{"formula": "complexation reaction [FeF3(H2O)3] + F⁻ ⇌ [FeF4(H2O)2]⁻ + H2O in aqueous solution", "xc": "PBE0-D3(BJ)/SMD//B3LYP-D4 with no outer waters", "remark": "the same calculation in ωB97M-V/SMD missed its lab check; the method's mean absolute error on like measurements is 8.8 log units", "log10 of the binding constant at 25 °C": 15.6}
{"formula": "single vanadium adatom on suspended monolayer InSe without defects", "xc": "r2SCAN+rVV10", "remark": "not checked against measurements; a trap on the path costs more to leave; the highest hop lies on one face, not in the crossing", "barrier to pass through the sheet from where it lands [eV]": 0.15}
{"formula": "the aqueous equilibrium [Cu(H2O)6]²⁺ + CHN4⁻ ⇌ [Cu(CHN4)(H2O)4]⁺ + 2 H2O", "case": "ligand, in any protonation state: tetrazolate", "xc": "ωB97M-V/C-PCM//B3LYP-D4 with no outer waters", "remark": "the same calculation in ωB97M-V/SMD missed its lab check", "log10 of the binding constant at 25 °C": 9.9}
{"formula": "S segregant at the Ti-terminated Mo(110)/TiN(111) coincidence interface", "case": "areal solute density 1/0.98 nm⁻², commensurate 14:13 surface cells, θ = 0.8°, ε(TiN) = 0.2%, -2.7%", "xc": "RPBE", "remark": "not checked against measurements; an idealized interface, with no sites tried inside the TiN", "segregation energy from a substitutional site in bulk Mo (negative if bound) (most stable site) [eV]": -1.26}
{"formula": "near-interface V_O at Si(001)/SiO2, interface model 2", "case": "within a-SiO2, 2.5 Å beyond interface 1, first shell of 2 Si", "xc": "TASK", "remark": "one site in one model; one charge is only metastable; the same calculation in HSE06 missed its lab check", "transition level above valence band of Si (+2/+1) [eV]": -0.75, "transition level above valence band of Si (+2/0) [eV]": -1.75, "transition level above valence band of Si (+1/0) [eV]": -2.75}
{"formula": "amorphous In-Ga-Zn-O (In:Ga:Zn = 2:2:1)", "case": "O atom (neighbours Ga at 1.80 Å (which has 4 O), Ga at 1.80 Å (4 O); 2.92 Å from the defect) at interstitial H (charge -1; as H on metal; nearest metals Ga at 1.7 Å, Zn at 1.8 Å, Zn at 2.7 Å, Ga at 3.0 Å and Ga at 3.1 Å)", "xc": "HSE06 on r2SCAN geometries", "remark": "such values missed their lab check; a learned potential made the glass; usually not the lowest form at this charge; the sign means little, as η is near 1", "quadrupole coupling C_Q of ¹⁷O [MHz]": 5.50, "field-gradient asymmetry η": 0.96}
{"formula": "cleavage of chlorine from surface-bound SiClI3, with SiI3 and Cl both staying adsorbed, on tetragonal WSi2(112) terminated by silicon", "xc": "harmonic transition-state theory on r2SCAN+rVV10//rev-vdW-DF2", "remark": "the same calculation in rev-vdW-DF2 missed its lab check on barriers", "log10 of the backward rate constant in s⁻¹ (300 °C, per site at unit coverages)": -4.8, "log10 of the reaction probability per collision from the gas (300 °C)": -0.2}
{"formula": "gas-phase dissociative ionization e⁻ + Se(SiMe3) → Se + SiMe3⁺ + 2 e⁻", "xc": "PBE0-D3(BJ)//ωB97X-D3(BJ)", "remark": "not checked against measurements", "thermochemical threshold energy at 0 K [eV]": 9.68}
{"formula": "hexagonal wurtzite Al0.75Sc0.25N having Be on 12.5% of its cation sites and compensating vacancies on 4.17% of its N sites", "case": "0 GPa, Al30Sc12Be6N46 quasirandom supercell, single configuration", "xc": "PBEsol", "static permittivity perpendicular to c (at fixed strain)": 10.15, "static permittivity along c (at fixed strain)": 14.63}
{"formula": "gaseous Zr(NMe2)(OH)", "case": "name: (dimethylamido)(hydroxo)zirconium", "xc": "binary-encounter-Bethe (BEB) theory on Hartree-Fock orbitals with an ωB97M-V threshold", "remark": "not checked against measurements; Hartree-Fock's electronic state may differ from DFT's; a ground state's spin is unsure; spin-contaminated", "electron-impact ionization rate coefficient (Maxwellian electrons, kT = 2 eV) [m³/s]": 2.1e-15, "electron-impact ionization rate coefficient (Maxwellian electrons, kT = 3 eV) [m³/s]": 8.6e-15, "electron-impact ionization rate coefficient (Maxwellian electrons, kT = 5 eV) [m³/s]": 3.4e-14, "electron-impact ionization rate coefficient (Maxwellian electrons, kT = 10 eV) [m³/s]": 1.3e-13}
{"formula": "amorphous Si3N4 with 4.3×10¹⁴ cm⁻² NH2 and 4.3×10¹⁴ cm⁻² NH", "case": "tetrakis(dimethylamido)hafnium adsorbed on a full inhibitor layer of methanesulfonic acid (bound by MeSO3H + NH2* → CH3SO3* + NH3; 3.4 per nm²), less one molecule per cell,, simulation cell cross-section 1.16 nm²", "xc": "transition-state theory on optB88-vdW//r2SCAN+rVV10", "remark": "not checked against measurements; one patch of a glass that a learned potential made; the slab has a lower form; with estimated vibrations", "log10 of the rate constant of molecular desorption in s⁻¹ (150 °C)": 11.3}
{"formula": "amorphous In-Ga-Zn-O (In:Ga:Zn = 1:3:2)", "case": "O atom (neighbours Ga at 1.82 Å (which has 3 O), Ga at 1.86 Å (4 O), Zn at 1.90 Å (4 O); 3.04 Å from the defect) at an O vacancy (charge +1; the missing O was bonded to 2 Ga and 1 Zn; nearest metals Ga at 1.9 Å, Ga at 1.9 Å, Zn at 2.8 Å, Ga at 3.2 Å and Ga at 3.3 Å)", "xc": "r2SCAN", "remark": "a learned potential made the glass; this form is never the stable one in HSE06", "net s spin on the atom (in its PAW sphere) [electrons]": 0.003, "net p spin on the atom (in its PAW sphere) [electrons]": 0.060}
{"formula": "amorphous HfO2 on amorphous Al2O3", "case": "Hf atom (bonded to 6 O at 1.99 to 2.71 Å; 2.2 Å from the defect's centre; 0.7 Å into the amorphous HfO2 from the interface) at an O vacancy (charge +2; 0.3 Å into the amorphous Al2O3 from the interface) in a stack", "xc": "HSE06 ΔSCF", "remark": "atoms' shifts narrowly missed their lab check; one small model of the interface; includes a wider rearrangement of the stack; atoms move off their sites; the defect has rebonded away from its first site; the frozen core made Hf's shifts 21% too large in test molecules; not converged with the cell's size", "core-level Hf 4f binding-energy shift (relative to the same atom without the defect) [eV]": 0.73}
{"formula": "surface reaction NH2* + O* → NH* + OH* on the Si-terminated (111) surface of C54 TiSi2", "xc": "harmonic transition-state theory on RPBE//rev-vdW-DF2", "remark": "the surface itself rearranges", "log10 of the forward rate constant in s⁻¹ (200 °C, per site at unit coverages)": 1.8, "log10 of the forward rate constant in s⁻¹ (300 °C, per site at unit coverages)": 3.7, "log10 of the forward rate constant in s⁻¹ (400 °C, per site at unit coverages)": 5.0, "log10 of the backward rate constant in s⁻¹ (300 °C, per site at unit coverages)": 9.2}
{"formula": "gas-phase dissociative electron attachment e⁻ + Ru(CO)4(SMe2) → Ru(CO)4⁻ + Me2S", "xc": "PBE0-D3(BJ)//ωB97X-D3(BJ)", "remark": "not checked against measurements", "thermochemical threshold energy at 0 K [eV]": -0.78}
{"formula": "a shorted capacitor of polar (Pca21) Hf0.5Zr0.5O2 (111) between Mo(111) electrodes", "case": "6 cation planes thick, ordered alloy, bcc Mo strained to fit the film, abrupt single-domain model, polarization counted from cubic fluorite", "xc": "r2SCAN+rVV10", "remark": "not checked against measurements", "lower principal strain of the electrode to fit the film (positive if tensile) [%]": -7.2, "higher principal strain of the electrode to fit the film (positive if tensile) [%]": -4.8}
{"formula": "H2* + I* → HI* + H* step on the Si-terminated (10-12) facet of TaSi2", "xc": "harmonic transition-state theory on r2SCAN+rVV10//rev-vdW-DF2", "remark": "the same calculation in rev-vdW-DF2 missed its lab check on barriers", "log10 of the backward rate constant in s⁻¹ (300 °C, per site at unit coverages)": 9.5}
{"formula": "aqueous [Ti(NH2O)(OH)(H2O)4]²⁺", "case": "distorted pentagonal bipyramidal, singlet, ligand bound by 1 O on N and 1 amine N; ligand, in any protonation state: hydroxylamine", "xc": "B3LYP-D4/C-PCM with no outer waters", "O-H bond length of the most positive H [Å]": 0.972, "zero-point energy [kJ/mol]": 381.0, "coordination number of Ti": 7}
{"formula": "CsCl-type ScAl", "xc": "r2SCAN + Boltzmann transport with electron-phonon scattering", "remark": "this method missed its lab check on Hall coefficients for a constant mean free path; may not be converged", "ordinary weak-field Hall coefficient at 295 K (negative if electron-like) [×10⁻¹⁰ m³/C]": -0.154, "phonon-limited Hall mobility at 295 K [cm²/(V s)]": 1.1}
{"formula": "the gas-phase dissociation HfCl4(NH3) → HfCl4 + NH3", "xc": "B2GP-PLYP-D3(BJ)//ωB97X-D3(BJ)", "remark": "not checked against measurements", "bond dissociation energy at 0 K [eV]": 1.00}
{"formula": "an isolated pair of neutral Ba and Os atoms", "case": "lowest electronic state found, head-on collision, by centre-of-mass energy", "xc": "scalar-relativistic ωB97M-V", "remark": "not checked against measurements", "distance of closest approach (at 300 eV) [Å]": 1.018, "distance of closest approach (at 1000 eV) [Å]": 0.766, "distance of closest approach (at 3000 eV) [Å]": 0.565}
{"formula": "gaseous Si(NMe2)2(NEtMe)⁺", "case": "singlet, cation of: bis(dimethylamido)(ethylmethylamido)silicon", "xc": "ωB97X-D3(BJ)", "zero-point energy [eV]": 7.689}
{"formula": "exit-channel complex of the gas-phase Zn(C2H5)2 + AlH3 → ZnH(C2H5) + AlH2(C2H5) ligand exchange", "case": "S = 0", "xc": "r2SCAN-D4//ωB97X-D3(BJ)", "remark": "not checked against measurements", "enthalpy at 298 K relative to the separated reactants [kJ/mol]": -133.9}
{"formula": "amorphous In-Ga-Zn-O (In:Ga:Zn = 2:1:2)", "case": "O atom (neighbours Ga at 1.95 Å (which has 4 O), Zn at 2.08 Å (4 O), In at 2.12 Å (6 O), In at 2.27 Å (6 O); 2.77 Å from the defect) at an O vacancy holding two H (charge 0; as two H on metals; the missing O was bonded to 2 In, 1 Ga and 1 Zn; nearest metals Zn at 1.9 Å, In at 2.2 Å, Ga at 2.3 Å, In at 2.6 Å and Zn at 3.1 Å)", "xc": "HSE06 ΔSCF on r2SCAN geometries", "remark": "not checked against measurements; a learned potential made the glass; includes a lasting rearrangement of the glass", "core-level O 1s binding-energy shift (relative to its element's mean in the defect-free film) [eV]": 0.19}